DFT results

Pt(Si)-O(i) in c-silicon (charge -1, spin 1/2, about Cs symmetry, nucleus: Si with 4 Si at 2.36 to 2.37 Å, 5.92 Å from the atom with the most spin, mean of 2 alike) was studied in DFT-HSE06 (remark: sensitive to the k-mesh), where its net unpaired spin inside the atomic Voronoi polyhedron equals 0.034 electrons, its s-orbital spin population in the atom's PAW sphere equals 0.004 electrons, its p-orbital spin population in the atom's PAW sphere equals 0.012 electrons and its d-projected spin magnetization within the atom's PAW sphere equals 0.001 electrons.